Simulation summary

Compound; Symmetry; System; Functional; Separation between the tungsten atom and each of its 4 nearest arsenic atoms [Å]; Stretching force constant between tungsten and each of its 4 nearest arsenic atoms [eV/Å²]
zinc-blende aluminum arsenide; F-43m, no. 216; Al-site W (W_Al), +1 charge state with 2 unpaired e⁻; DFT (PBEsol); 2.45; 9.9